Computed values

compound	system	functional	remark	electric quadrupole coupling constant C_Q of the O-17 nucleus [MHz]	EFG asymmetry parameter η
indium zinc oxide (amorphous, 2 In per 1 Zn)	O atom (bonded to 2 In and 2 Zn at 1.99 to 2.20 Å), melt-quench model no. 5, without defects	r2SCAN	such values missed their lab check; a learned potential made the glass	3.89	0.15